Computed values

* baddeleyite-type HfO2, Sn–Mg complex (Sn_Hf–Mg_Hf), charge -1, spin 1/2, about C1 symmetry, nucleus: O with 2 Hf at 1.97 to 2.06 Å and 1 Mg at 2.01 Å, 2.77 Å from the atom with the most spin: HSE06 hybrid DFT (remark: this charge is never the stable one) principal ¹⁷O hyperfine value (smallest in size) -0.73 MHz, principal ¹⁷O hyperfine value (middle in size) -0.79 MHz, principal ¹⁷O hyperfine value (largest in size) -10.9 MHz, core-polarization part of the isotropic ¹⁷O hyperfine coupling 2.58 MHz
* MgO (Fm-3m, #225), Li–Li complex (Li_Mg–Li_Mg), charge -1, spin 1/2, about C2v symmetry, nucleus: O with 4 Mg at 2.04 to 2.06 Å and 2 Li at 2.10 to 2.11 Å, 3.12 Å from the atom with the most spin: HSE06 hybrid DFT (remark: HSE06, which gave the structure, may spread the hole too far) principal ¹⁷O hyperfine value (smallest in size) 3.51 MHz, principal ¹⁷O hyperfine value (middle in size) 3.52 MHz, principal ¹⁷O hyperfine value (largest in size) -29.5 MHz, core-polarization part of the isotropic ¹⁷O hyperfine coupling 9.19 MHz
* monoclinic O2Zr (P21/c, #14), Li atom occupying a Zr lattice site (Li_Zr), charge -2, spin 1/2, about C1 symmetry, nucleus: O with 2 Zr at 1.96 to 1.99 Å and 1 Li at 2.15 Å, 2.82 Å from the atom with the most spin: HSE06 hybrid DFT (remark: this charge is never the stable one) principal ¹⁷O hyperfine value (smallest in size) 0.09 MHz, principal ¹⁷O hyperfine value (middle in size) 0.19 MHz, principal ¹⁷O hyperfine value (largest in size) -9.32 MHz, core-polarization part of the isotropic ¹⁷O hyperfine coupling 2.41 MHz
* O4SiZr (I41/amd, #141), oxygen divacancy (V_O–V_O), charge -3, spin 1/2, about C1 symmetry, nucleus: O with 1 Si at 1.61 Å and 2 Zr at 2.18 to 2.42 Å, 3.73 Å from the atom with the most spin: HSE06 hybrid DFT principal ¹⁷O hyperfine value (smallest in size) -5.16 MHz, principal ¹⁷O hyperfine value (middle in size) -5.30 MHz, principal ¹⁷O hyperfine value (largest in size) -8.49 MHz, core-polarization part of the isotropic ¹⁷O hyperfine coupling 0.51 MHz
* tetragonal SrTiO3 (I4/mcm), Pt on Ti's site, charge -1, spin 1/2, about C1 symmetry, nucleus: O with 1 Ti at 1.92 Å, 1 Pt at 2.00 Å and 4 Sr at 2.62 to 2.90 Å, 2.0 Å from the atom with the most spin: HSE06 hybrid DFT (remark: some of the distortion may be the host's own) principal ¹⁷O hyperfine value (smallest in size) -10.5 MHz, principal ¹⁷O hyperfine value (middle in size) -10.6 MHz, principal ¹⁷O hyperfine value (largest in size) -16.0 MHz, core-polarization part of the isotropic ¹⁷O hyperfine coupling 0.88 MHz
* C (Fd-3m, #227), O-vacancy complex (V_C–O_C), charge +1, spin 1/2, about Cs symmetry, nucleus: O with 3 C at 1.54 Å, part of the defect, 2.75 Å from the atom with the most spin: HSE06 hybrid DFT (remark: may be spin-contaminated) principal ¹⁷O hyperfine value (smallest in size) -1.09 MHz, principal ¹⁷O hyperfine value (middle in size) 1.84 MHz, principal ¹⁷O hyperfine value (largest in size) -4.32 MHz, core-polarization part of the isotropic ¹⁷O hyperfine coupling 0.61 MHz
* cubic O3Y2 (Ia-3, #206), Si–Si complex (Si_Y–Si_Y), charge +1, spin 1/2, on the Y site with 6 O at a mean 2.28 Å and the Y site with 6 O at a mean 2.28 Å, about C1 symmetry, nucleus: O with 4 Y at 2.20 to 2.33 Å, 3.99 Å from the atom with the most spin: HSE06 hybrid DFT (remark: this charge is never the stable one) principal ¹⁷O hyperfine value (smallest in size) -10.9 MHz, principal ¹⁷O hyperfine value (middle in size) -11.3 MHz, principal ¹⁷O hyperfine value (largest in size) -18.6 MHz, core-polarization part of the isotropic ¹⁷O hyperfine coupling 1.51 MHz
* rutile O2Sn, Zn–Sb complex (Zn_Sn–Sb_Sn), charge +1, spin 1, about C1 symmetry, nucleus: O with 2 Sn at 2.17 to 2.18 Å and 1 Zn at 2.22 Å, 2.9 Å from the atom with the most spin: HSE06 hybrid DFT principal ¹⁷O hyperfine value (smallest in size) 40.7 MHz, principal ¹⁷O hyperfine value (middle in size) 42.6 MHz, principal ¹⁷O hyperfine value (largest in size) -158 MHz, core-polarization part of the isotropic ¹⁷O hyperfine coupling 58.0 MHz
* alpha-quartz O2Si (P3221, #154), S–N complex (S_O–N_O), charge 0, spin 1/2, about C1 symmetry, nucleus: O with 2 Si at 1.61 to 1.62 Å, 2.62 Å from the atom with the most spin: HSE06 hybrid DFT principal ¹⁷O hyperfine value (smallest in size) 3.74 MHz, principal ¹⁷O hyperfine value (middle in size) 3.78 MHz, principal ¹⁷O hyperfine value (largest in size) -17.1 MHz, core-polarization part of the isotropic ¹⁷O hyperfine coupling 5.57 MHz
* alpha-Al2O3, Ge–C complex (Ge_Al–C_O), charge 0, spin 1/2, about C1 symmetry, nucleus: O with 4 Al at 1.86 to 1.99 Å, 2.74 Å from the atom with the most spin, mean of 2 alike: HSE06 hybrid DFT principal ¹⁷O hyperfine value (smallest in size) -20.3 MHz, principal ¹⁷O hyperfine value (middle in size) -20.3 MHz, principal ¹⁷O hyperfine value (largest in size) -38.5 MHz, core-polarization part of the isotropic ¹⁷O hyperfine coupling 4.44 MHz
* HfO4Zr (Pc, #7), Ta–Sc complex (Ta_Hf–Sc_Hf), polar orthorhombic phase, Hf and Zr in alternate (001) planes, charge -1, spin 1/2, about C1 symmetry, nucleus: O with 1 Ta at 2.13 Å, 2 Zr at 2.15 to 2.24 Å and 1 Hf at 2.25 Å, 2.13 Å from the atom with the most spin: HSE06 hybrid DFT principal ¹⁷O hyperfine value (smallest in size) 4.38 MHz, principal ¹⁷O hyperfine value (middle in size) 5.33 MHz, principal ¹⁷O hyperfine value (largest in size) -5.73 MHz, core-polarization part of the isotropic ¹⁷O hyperfine coupling 1.35 MHz
* beta-Ga2O3 (C2/m), Fe on Ga's site next to Mg on Ga's site, charge +1, spin 3/2, on the Ga site with 6 O at a mean 2.00 Å and the Ga site with 6 O at a mean 2.00 Å, about C1 symmetry, nucleus: O with 1 Fe at 1.91 Å and 3 Ga at 1.92 to 2.20 Å, 1.91 Å from the atom with the most spin: HSE06 hybrid DFT (remark: the ground state is unsure) principal ¹⁷O hyperfine value (smallest in size) -7.37 MHz, principal ¹⁷O hyperfine value (middle in size) -8.25 MHz, principal ¹⁷O hyperfine value (largest in size) 9.21 MHz, core-polarization part of the isotropic ¹⁷O hyperfine coupling -3.98 MHz
* rutile O2Ti, Ag atom occupying a Ti lattice site (Ag_Ti), charge -2, spin 1/2, about C2h symmetry, nucleus: O with 2 Ti at 1.85 Å and 1 Ag at 2.12 Å, 2.12 Å from the atom with the most spin, mean of 2 alike: HSE06 hybrid DFT principal ¹⁷O hyperfine value (smallest in size) -34.5 MHz, principal ¹⁷O hyperfine value (middle in size) -35.0 MHz, principal ¹⁷O hyperfine value (largest in size) -56.6 MHz, core-polarization part of the isotropic ¹⁷O hyperfine coupling 5.61 MHz
* tetragonal GeO2, Cr atom occupying a Ge lattice site (Cr_Ge), charge -1, spin 3/2, about D2h symmetry, nucleus: O with 3 Ge at 1.87 to 1.92 Å, 3.94 Å from the atom with the most spin, mean of 8 alike: HSE06 hybrid DFT principal ¹⁷O hyperfine value (smallest in size) -0.16 MHz, principal ¹⁷O hyperfine value (middle in size) -0.18 MHz, principal ¹⁷O hyperfine value (largest in size) -0.78 MHz, core-polarization part of the isotropic ¹⁷O hyperfine coupling 0.03 MHz
* N2OSi2 (Cmc21, #36), Cr atom occupying a Si lattice site (Cr_Si), charge -1, spin 3/2, about C1 symmetry, nucleus: O with 1 Si at 1.59 Å and 1 Cr at 1.84 Å, 1.84 Å from the atom with the most spin: HSE06 hybrid DFT principal ¹⁷O hyperfine value (smallest in size) 0.99 MHz, principal ¹⁷O hyperfine value (middle in size) 3.50 MHz, principal ¹⁷O hyperfine value (largest in size) -6.11 MHz, core-polarization part of the isotropic ¹⁷O hyperfine coupling 1.72 MHz
* h-BN (P63/mmc), O on N's site next to O on N's site, at the measured lattice, charge -1, spin 1/2, about C1 symmetry, nucleus: O with 2 B at 1.40 to 1.41 Å, part of the defect, 1.41 Å from the atom with the most spin: HSE06 hybrid DFT principal ¹⁷O hyperfine value (smallest in size) 1.06 MHz, principal ¹⁷O hyperfine value (middle in size) 2.36 MHz, principal ¹⁷O hyperfine value (largest in size) -41.9 MHz, core-polarization part of the isotropic ¹⁷O hyperfine coupling 10.9 MHz
* zincite (OZn), vacancy–Li complex (V_Zn–Li_Zn), charge -1, spin 1, about C1 symmetry, nucleus: O with 3 Zn at 2.00 to 2.02 Å, 3.68 Å from the atom with the most spin: HSE06 hybrid DFT principal ¹⁷O hyperfine value (smallest in size) 35.5 MHz, principal ¹⁷O hyperfine value (middle in size) 35.6 MHz, principal ¹⁷O hyperfine value (largest in size) -154 MHz, core-polarization part of the isotropic ¹⁷O hyperfine coupling 54.4 MHz